Calculated properties

BaN6 (P21/m), (010) surface, 4.3 Å film; MS1; electron affinity: 1.71 eV
ZrSnS4 (Cm), sheet, 4 layers; LDA; electron affinity: 6.50 eV
tetragonal CdZn2STe2(100) (I-4m2, no. 119), 8.4 Å thin film; rMS-RPBEl; electron affinity: 3.68 eV
InP (indium monophosphide), (100) slab, ~14 Å thick, outermost P replaced by As; PBEsol; electron affinity: 4.10 eV
tetragonal Ir2NiO6(001) (P4_2/mnm, no. 136), 13.9 Å thin film; HISS (remark: doubtful); electron affinity: 5.22 eV
orthorhombic Bi2O3 (bismuth sesquioxide) (Pbcn, no. 60), (010) facet, 5.2 Å thin film; LDA; electron affinity: 2.48 eV
MnPt2Se6, selenium-site phosphorus (next to 1 Mn and 2 Pt) in a sheet, site fraction 1/18; HISS (remark: doubtful); electron affinity: 5.31 eV
Ag3Br2Cl2 (P-1), (100) surface, 7.8 Å film; vdW-DF2; electron affinity: 6.61 eV
tetragonal SrPbSe2(110) (P4/mmm, no. 123), 9.2 Å thin film; r2SCAN; electron affinity: 3.13 eV
tetragonal BaSr3Sb2O(100) (I4mm, no. 107), 5.0 Å thin film; HISS; electron affinity: 1.46 eV
monoclinic GaAlNSb(010) (Cc, no. 9), 11.2 Å thin film; LDA; electron affinity: 4.20 eV
rhombohedral RbBrF2(11-20) (R-3m, no. 166), 4.6 Å thin film; r²SCAN+D3(BJ); electron affinity: 2.87 eV
tetragonal Ba4SbBiO(100) (I4mm, no. 107), 10.4 Å thin film; r2SCAN; electron affinity: 1.71 eV
hexagonal ZnMoN2(11-20) (P6_3/mmc, no. 194), 5.8 Å thin film; r²SCAN+rVV10; electron affinity: 3.87 eV
orthorhombic Cs2AgNbS4(010) (Fddd, no. 70), 14.1 Å thin film; PBEsol; electron affinity: 2.93 eV
monoclinic Cd3SSeTe(010) (Cc, no. 9), 3.8 Å thin film; r2SCAN; electron affinity: 3.54 eV